DFT results

r2SCAN+rVV10//rev-vdW-DF2 gives the reaction MoO2Cl2* + SiCl3* → MoO2Cl* + SiCl4* on Si-terminated hexagonal MoSi2(10-11) (remark: this method puts whole depositions too far uphill) a reaction energy (each species adsorbed separately) of 0.34 eV.
RPBE//rev-vdW-DF2 predicts that cyclo[C(CHCH)CHCHCHCHCH]* + * → cyclo[C(CHC)CHCHCHCHCH]* + H* over Ru(0001) (remark: not checked against measurements) has a reaction energy (each species adsorbed separately) of -0.23 eV.
RPBE//rev-vdW-DF2 gives CH3CH(CH3)OH* → CH3CH(CH2)OH* + H* on Mo(110) (remark: not checked against measurements) a reaction energy (each species adsorbed separately) of -0.16 eV.
RPBE//rev-vdW-DF2 gives Al–CH3 bond cleavage in adsorbed Al(CH3), giving Al* + CH3*, on Al/Ir-terminated IrAl(110) (remark: this method puts whole depositions too far uphill) a reaction energy (each species adsorbed separately) of 1.12 eV.